Simulation summary

Compound & Space group & Theory & Conduction-band effective mass [m0] \\
\hline
CaBi$_2$O$_4$ & No. 15 & DFT (r2SCAN) & 1.00 \\
BaSrMnWO6 & F-43m & r²SCAN+U & 1.80 \\
CuTiF6 & P-1 & DFT (r2SCAN) & 14.00 \\
monoclinic SmPr$_{2}$Na$_{3}$Se$_{6}$ & No. 12 & r²SCAN+rVV10 & 0.49 \\
LiPa$_2$UO$_8$ & No. 22 & DFT (r2SCAN) & 11.00 \\
Ra3SrSn2O6 & P-3m1 & DFT (r2SCAN) & 0.66 \\
Cs$_2$BaP$_4$O$_{12}$ & No. 82 & DFT (r2SCAN) & 0.54 \\
C$_{12}$H$_{10}$Li$_2$O$_6$ & No. 15 & r²SCAN+rVV10 & 2.90 \\